DFT results

| Compound | Method | Remark | Thermochemical threshold energy at 0 K [eV] |
|---|---|---|---|
| gas-phase dissociative ionization e⁻ + Se(tBu)Cl → Se(tBu) + Cl⁺ + 2 e⁻ | CCSD(T)//ωB97X-D3(BJ) | not checked against measurements | 15.61 |
| the gas-phase ion-pair formation e⁻ + CoF2 → CoF⁺ + F⁻ + e⁻ | CCSD(T)//ωB97X-D3(BJ) | not checked against measurements | 10.76 |